First-principles data

pristine copper (111) substrate, surface Cu atom (bonded to 9 Cu, and to Br and Ti of the adsorbate; 0.1 Å above the adsorbate-free surface's top heavy atom; one of 2 alike) beside intact adsorbed TiBr4, adsorption density 1.14 nm⁻²
functional: r²SCAN ΔSCF on r²SCAN+rVV10 geometries
remark: its lab check passed, but had no case like this
core-level Cu 2p3/2 binding energy (from the Fermi level, calibrated to one measured line): 932.65 eV
core-level Cu 2p3/2 binding-energy shift (relative to the substrate's own line): -0.16 eV
initial-state part of the Cu 2p3/2 shift (relative to the substrate's own line): -0.20 eV
final-state (screening) part of the Cu 2p3/2 shift (relative to the substrate's own line): 0.04 eV